Calculated properties

We ran ωB97M-V//ωB97X-D3(BJ) on gaseous In(OH2)⁻ (in loosely held pieces, anion of: aquaindium) and found that its spin multiplicity of the ground state is 3. We ran ωB97M-V//ωB97X-D3(BJ) on gaseous TaHF2⁻ (anion of: difluorohydridotantalum) and found that its spin multiplicity of the ground state is 2. When gaseous Fe(allyl)2 (name: bis(allyl)iron) is calculated with ωB97M-V//ωB97X-D3(BJ), the spin multiplicity of the ground state is 3. We ran ωB97M-V//ωB97X-D3(BJ) on gaseous GeHF (name: fluorogermylene) and found that its spin multiplicity of the ground state is 1. When gaseous TaCl3(NEtMe)⁻ (anion of: trichloro(ethylmethylamido)tantalum) is calculated with ωB97M-V//ωB97X-D3(BJ) (remark: a ground state's spin is unsure; spin-contaminated), the spin multiplicity of the ground state is 1. When gaseous IrBr3 is calculated with ωB97M-V//PBE0-D3(BJ) (remark: a ground state's spin is unsure), the ground-state spin multiplicity is 3. We ran ωB97M-V//ωB97X-D3(BJ) on gaseous InEt2⁻ (anion of: diethylindium) and found that its spin multiplicity of the ground state is 1. We ran ωB97M-V//ωB97X-D3(BJ) on gaseous MoCp2(OMe)2 (name: bis(cyclopentadienyl)dimethoxomolybdenum) and found that its spin multiplicity of the ground state is 1. We ran ωB97M-V//PBE0-D3(BJ) on gaseous [WBr5]2 (remark: a ground state's spin is unsure) and found that its ground-state spin multiplicity is 3. We ran ωB97M-V//ωB97X-D3(BJ) on gaseous Hf(MeCp)Me (name: methyl(methylcyclopentadienyl)hafnium) (remark: spin-contaminated) and found that its spin multiplicity of the ground state is 1. We ran ωB97M-V//PBE0-D3(BJ) on gaseous WCl5(C2H4) and found that its ground-state spin multiplicity is 2. We ran ωB97M-V//ωB97X-D3(BJ) on gaseous Cr(CO)6⁺ (cation of: hexacarbonylchromium) and found that its spin multiplicity of the ground state is 2. We ran ωB97M-V//ωB97X-D3(BJ) on gaseous PtI⁺ (cation of: platinum monoiodide) (remark: the ion may have a lower form) and found that its spin multiplicity of the ground state is 3. When gaseous IrHF3⁻ (anion of: trifluorohydridoiridium) is calculated with ωB97M-V//ωB97X-D3(BJ), the spin multiplicity of the ground state is 3. When gaseous NHMe⁺ (rearranged, cation of: methylaminyl radical) is calculated with ωB97M-V//ωB97X-D3(BJ), the spin multiplicity of the ground state is 1. We ran ωB97M-V//PBE0-D3(BJ) on gaseous CrCl3 and found that its ground-state spin multiplicity is 4. When gaseous MoMe (name: methylmolybdenum) is calculated with ωB97M-V//ωB97X-D3(BJ), the spin multiplicity of the ground state is 6. When gaseous IrCl⁻ (anion of: iridium monochloride) is calculated with ωB97M-V//ωB97X-D3(BJ) (remark: a ground state's spin is unsure), the spin multiplicity of the ground state is 4. We ran ωB97M-V//ωB97X-D3(BJ) on gaseous RhCp(thf)⁻ (in loosely held pieces, anion of: (cyclopentadienyl)(tetrahydrofuran)rhodium) (remark: a ground state's spin is unsure) and found that its spin multiplicity of the ground state is 4. We ran ωB97M-V//ωB97X-D3(BJ) on gaseous MoBr3Cl and found that its ground-state spin multiplicity is 3. We ran ωB97M-V//PBE0-D3(BJ) on gaseous Pt(MeCp)HMe2 and found that its ground-state spin multiplicity is 1. We ran ωB97M-V//ωB97X-D3(BJ) on gaseous Ga(C2H4)(C2H5)2 and found that its ground-state spin multiplicity is 2. When gaseous WCl2Br3⁺ (cation of: tribromodichlorotungsten) is calculated with ωB97M-V//ωB97X-D3(BJ), the spin multiplicity of the ground state is 1. When gaseous Rh(acac)(chd)⁻ (anion of: (acetylacetonato)(1,3-cyclohexadiene)rhodium) is calculated with ωB97M-V//ωB97X-D3(BJ), the spin multiplicity of the ground state is 2.